Simulation summary

[PBEsol on HSE06 geometries] wurtzite GaN (P63mc), F on N's site next to Li on Ga's site, charge +1, spin 1/2, about Cs symmetry, nucleus: N with 4 Ga at 1.95 to 1.96 Å, 3.0 Å from the atom with the most spin, mean of 2 alike: isotropic part of the nitrogen-14 hyperfine tensor = 2.56 MHz, axial part b of the ¹⁴N hyperfine interaction (A∥ = a_iso + 2b) = 2.65 MHz, ¹⁴N nuclear quadrupole coupling constant = 0.29 MHz, net unpaired spin inside the atomic Voronoi polyhedron = 0.050 electrons
[r2SCAN on HSE06 geometries] β-silicon nitride, Ag_Si, charge +1, spin 2, about Cs symmetry, nucleus: N with 2 Si at 1.69 to 1.71 Å and 1 Ag at 2.02 Å, 3.35 Å from the atom with the most spin, mean of 2 alike (remark: the ground state is unsure; in a test radical the isotropic part was over 25% off the all-electron value): isotropic part of the nitrogen-14 hyperfine tensor = 8.49 MHz, axial part b of the ¹⁴N hyperfine interaction (A∥ = a_iso + 2b) = 4.05 MHz
[r2SCAN on HSE06 geometries] rutile stannic oxide, Zn_Sn-N_O associate, charge 0, spin 1/2, about C1 symmetry, nucleus: N with 1 O at 1.34 Å and 2 Sn at 2.16 to 2.17 Å, part of the defect and with the most spin (remark: in a test radical the isotropic part was over 25% off the all-electron value): isotropic part of the nitrogen-14 hyperfine tensor = 52.8 MHz, axial part b of the ¹⁴N hyperfine interaction (A∥ = a_iso + 2b) = 35.8 MHz
[HSE06 hybrid DFT] wurtzite AlN (P63mc), Mn on Al's site, charge -1, spin 5/2, about C3v symmetry, nucleus: N with 3 Al at 1.84 to 1.85 Å and 1 Mn at 2.08 Å, 2.08 Å from the atom with the most spin: isotropic part of the nitrogen-14 hyperfine tensor = 1.08 MHz, axial part b of the ¹⁴N hyperfine interaction (A∥ = a_iso + 2b) = 0.23 MHz, ¹⁴N nuclear quadrupole coupling constant = -0.08 MHz, net unpaired spin inside the atomic Voronoi polyhedron = 0.069 electrons, PAW-sphere s spin population of the atom = 0.002 electrons, net p-electron spin within the atom's projector augmented-wave sphere = 0.020 electrons
[HSE06 hybrid DFT] sinoite (disilicon dinitride oxide), B_Si-Al_Si associate, charge -1, spin 1/2, about C1 symmetry, nucleus: N with 1 B at 1.62 Å, 1 Si at 1.77 Å and 1 Al at 1.90 Å, with the most spin: isotropic part of the nitrogen-14 hyperfine tensor = 28.3 MHz, axial part b of the ¹⁴N hyperfine interaction (A∥ = a_iso + 2b) = 39.2 MHz, ¹⁴N nuclear quadrupole coupling constant = 4.84 MHz, asymmetry parameter of the electric-field-gradient (EFG) tensor = 0.47, net unpaired spin inside the atomic Voronoi polyhedron = 0.837 electrons, PAW-sphere s spin population of the atom = 0.021 electrons
[DD-PBE0 on HSE06 geometries] hexagonal boron nitride, C_N-C_N associate, at the measured lattice, charge -1, spin 1/2, about C2v symmetry, nucleus: N with 3 B at 1.43 to 1.46 Å, 2.53 Å from the atom with the most spin, mean of 2 alike: isotropic part of the nitrogen-14 hyperfine tensor = 0.73 MHz, axial part b of the ¹⁴N hyperfine interaction (A∥ = a_iso + 2b) = 1.12 MHz, ¹⁴N nuclear quadrupole coupling constant = -0.42 MHz, net unpaired spin inside the atomic Voronoi polyhedron = 0.021 electrons
[r2SCAN on HSE06 geometries] monoclinic zirconium oxide (P2_1/c), N_O-Cl_O associate, charge +3, spin 1/2, on the O site with 3 Zr at a mean 2.09 Å and the O site with 3 Zr at a mean 2.09 Å, about C1 symmetry, nucleus: N with 1 O at 1.37 Å and 2 Zr at 2.15 to 2.26 Å, part of the defect and with the most spin (remark: in a test radical the isotropic part was over 25% off the all-electron value): isotropic part of the nitrogen-14 hyperfine tensor = 55.9 MHz, axial part b of the ¹⁴N hyperfine interaction (A∥ = a_iso + 2b) = 39.5 MHz
[r2SCAN on HSE06 geometries] C (Fd-3m), Al on C's site next to N on C's site, charge -1, spin 1/2, about Cs symmetry, nucleus: N with 2 C at 1.41 Å and 1 Al at 1.71 Å, part of the defect, 1.99 Å from the atom with the most spin (remark: in a test radical the isotropic part was over 25% off the all-electron value): isotropic part of the nitrogen-14 hyperfine tensor = 113 MHz, axial part b of the ¹⁴N hyperfine interaction (A∥ = a_iso + 2b) = 10.9 MHz
[DD-PBE0 on HSE06 geometries] cubic yttrium(III) oxide, N_O-Al_Y associate, charge +2, spin 1/2, on the Y site with 6 O at a mean 2.28 Å, about C1 symmetry, nucleus: N with 1 O at 1.39 Å, 1 Al at 1.92 Å and 1 Y at 2.39 Å, part of the defect and with the most spin: isotropic part of the nitrogen-14 hyperfine tensor = 30.8 MHz, axial part b of the ¹⁴N hyperfine interaction (A∥ = a_iso + 2b) = 39.3 MHz, ¹⁴N nuclear quadrupole coupling constant = -6.67 MHz, net unpaired spin inside the atomic Voronoi polyhedron = 0.770 electrons
[HSE06 hybrid DFT] magnesia (MgO), V_Mg-N_O associate, charge 0, spin 1/2, about Cs symmetry, nucleus: N with 1 O at 1.42 Å and 3 Mg at 2.10 to 2.21 Å, part of the defect and with the most spin (remark: this charge is never the stable one): isotropic part of the nitrogen-14 hyperfine tensor = 32.4 MHz, axial part b of the ¹⁴N hyperfine interaction (A∥ = a_iso + 2b) = 35.4 MHz, ¹⁴N nuclear quadrupole coupling constant = -8.14 MHz, asymmetry parameter of the electric-field-gradient (EFG) tensor = 0.46, net unpaired spin inside the atomic Voronoi polyhedron = 0.698 electrons, PAW-sphere s spin population of the atom = 0.020 electrons
[HSE06 hybrid DFT] gallium(III) arsenide (GaAs), N_As-Ga_As associate, charge 0, spin 1, about Cs symmetry, nucleus: N with 4 Ga at 2.04 to 2.06 Å, part of the defect, 3.96 Å from the atom with the most spin (remark: the ground state is unsure): isotropic part of the nitrogen-14 hyperfine tensor = -0.81 MHz, axial part b of the ¹⁴N hyperfine interaction (A∥ = a_iso + 2b) = -0.11 MHz, ¹⁴N nuclear quadrupole coupling constant = -0.49 MHz, asymmetry parameter of the electric-field-gradient (EFG) tensor = 0.32, net unpaired spin inside the atomic Voronoi polyhedron = -0.003 electrons, PAW-sphere s spin population of the atom = -0.001 electrons
[r2SCAN on HSE06 geometries] theta-aluminium oxide, N_O-F_O associate, charge +1, spin 1/2, on the O site with 3 Al at a mean 1.83 Å and the O site with 3 Al at a mean 1.79 Å, about C1 symmetry, nucleus: N with 3 Al at 1.83 to 1.88 Å, part of the defect and with the most spin (remark: in a test radical the isotropic part was over 25% off the all-electron value): isotropic part of the nitrogen-14 hyperfine tensor = 48.5 MHz, axial part b of the ¹⁴N hyperfine interaction (A∥ = a_iso + 2b) = 39.9 MHz